Calculated properties

r2SCAN+rVV10 predicts that a C atom (in C6H20GeHfN3O3; bonded to 3 H and N; one of 6 alike) of the adsorbed product of the step Ge-O-H* + Hf(NMe2)4 → Ge-O-Hf(NMe2)3* + HNMe2 (earlier: GeCl4 binds at O-H and loses Cl as HCl, then H2O replaces the grafted group's Cl with OH, releasing HCl (three times)) on α-cristobalite SiO₂(101) slab with single (Q3) silanols at a coverage of 4.9 nm⁻² (coverage 0.61 × 10¹⁴ cm⁻²) (remark: the product may have lower forms) has a shortest C–H bond of 1.09 Å, a largest bonded C–H distance of 1.10 Å, a r(C-N) of 1.46 Å and a height above the topmost non-hydrogen atom of the adsorbate-free surface of 4.1 Å.